crystal & symmetry & case & theory & remark & result \\
\hline
PdNbKTe3 & #11 & (10-1)-oriented surface, outermost layer PdTe, subsurface Te & r2SCAN+rVV10 & - & surface formation energy 0.50 J/m² \\
GeSe2O6 & #14 & (010)-oriented surface, outermost layer O, subsurface O, Se, O and Ge, from the bulk band edges & DFT (r2SCAN) & - & E_vac − E_VBM 9.56 eV \\
V6C5 & #151 & (10-10)-oriented surface, outermost layer V4C4, subsurface 2 V & DFT (r2SCAN) & - & work function Φ 3.72 eV \\
4H-SiC & - & Sc-vacancy pair (ScSi–VSi) & hybrid DFT (HSE06) & Sc_Si–v_Si(0) can rearrange into a lower defect; the host may rearrange around Sc_Si–v_Si(0); Sc_Si–v_Si can rearrange into a lower defect; another spin is within 0.1 eV & net magnetic moment of the defect with charge 0 1 Bohr magnetons \\
V0.25Ti0.75O2 & #51 & random mixed crystal & r2SCAN+U & - & formation energy from the elements -3.07 eV atom⁻¹ \\
HfCa2O4 & #55 & (010)-oriented surface, outermost layer O, subsurface Ca & DFT (r2SCAN) & - & surface formation energy 1.33 J/m² \\
PbNpO8Te2 & #12 & - & r2SCAN+rVV10 & - & E_hull 39 meV per atom; energy of cohesion 4.80 eV atom⁻¹; crystallographic density Dx 7.20 g/cm3; spin-orbit-corrected formation energy per atom -1.790 eV atom⁻¹ \\
MgCN2 & R-3m & Zn on Mg's site & r2SCAN with HSE06 band edges & - & full width at half maximum of the emission band at room temperature for hole capture at charge -1 0.55 eV \\